Calculated properties

With DFT-r2SCAN, we obtain for V2Rh3Cu (space group Cmmm) a resistivity–mean free path product along the worst axis of 21.4 ×10⁻¹⁶ Ω m².

With DFT-r2SCAN, we obtain for Mg2CoRuSb2 (space group Ibam) a density of states at the Fermi level with spin-orbit coupling of 0.52 per eV per atom.